{"compound": "tetragonal CrB", "system": "at p = 10 GPa", "method": "WC", "density of states within about 0.2 eV of the Fermi level [states/eV per atom]": 0.500}
{"compound": "AuRu2Co", "space_group": "No. 123", "method": "BLYP+SOC", "density of states within about 0.2 eV of the Fermi level [states/eV per atom]": 1.363, "largest spin moment on one atom [μB]": 0.782, "largest orbital moment on one atom, in size [μB]": 0.024}
{"compound": "HfZrSi", "space_group": "No. 139", "method": "r2SCAN", "density of states within about 0.2 eV of the Fermi level [states/eV per atom]": 0.639, "shear modulus (Hill average) [GPa]": 66.19, "Young's modulus (Hill average) [GPa]": 169.9, "elastic constant C11 [GPa]": 175.9, "elastic constant C12 [GPa]": 123.2, "elastic constant C13 [GPa]": 74.17}
{"compound": "PbNi5Ge", "space_group": "No. 123", "system": "same cell size and shape as Pt5PbGe", "method": "LDA", "density of states within about 0.2 eV of the Fermi level [states/eV per atom]": 0.425}
{"compound": "Pd6Si", "space_group": "No. 123", "system": "at p = 2 GPa", "method": "M06-SX", "density of states within about 0.2 eV of the Fermi level [states/eV per atom]": 0.209}
{"compound": "Li4Ag3", "space_group": "I4/mmm", "method": "PBEsol", "density of states within about 0.2 eV of the Fermi level [states/eV per atom]": 0.309}
{"compound": "NiCuH6", "space_group": "R-3", "method": "LDA", "density of states within about 0.2 eV of the Fermi level [states/eV per atom]": 0.135}
{"compound": "CdPt3Mg4", "space_group": "No. 123", "method": "PBEsol", "density of states within about 0.2 eV of the Fermi level [states/eV per atom]": 0.304}
{"compound": "TaCoNi", "space_group": "Cmcm", "method": "HISS", "density of states within about 0.2 eV of the Fermi level [states/eV per atom]": 0.364}
{"compound": "Y8ON", "space_group": "C2", "system": "-1.5% biaxial strain in the (010) plane", "method": "r2SCAN", "density of states within about 0.2 eV of the Fermi level [states/eV per atom]": 1.252, "energy relative to the unstrained cell [meV/atom]": 2.527, "mean in-plane stress, positive in tension [GPa]": -0.920}
{"compound": "CoTaSc2", "space_group": "No. 44", "system": "under biaxial strain of +1% in the (010) plane", "method": "AM05", "density of states within about 0.2 eV of the Fermi level [states/eV per atom]": 0.932, "mean Fermi velocity [10⁵ m/s]": 2.523}
{"compound": "ZnSn2PbSe4", "space_group": "No. 25", "system": "same cell size and shape as PbSn2ZnS4", "method": "r2SCAN", "density of states within about 0.2 eV of the Fermi level [states/eV per atom]": 0.066}